Crystal  Space group  Functional  Result
Ta4BTe8  #55  r2SCAN+rVV10  nearest neighbours (Ta–B) 2.21 Å; nearest neighbours (Ta–Te) 2.74 Å; nearest neighbours (Te–Te) 2.79 Å
Eu2AlTiO6  P21/c  r2SCAN  nearest neighbours (Al–O) 1.90 Å; nearest neighbours (Ti–O) 1.95 Å; nearest neighbours (Eu–O) 2.43 Å
Dy3Sc2S7  C2/m  r2SCAN  nearest neighbours (Sc–S) 2.54 Å; nearest neighbours (Dy–S) 2.67 Å
Ca3SnTe4  #65  r2SCAN+rVV10  nearest neighbours (Ca–Te) 3.18 Å; nearest neighbours (Sn–Te) 3.18 Å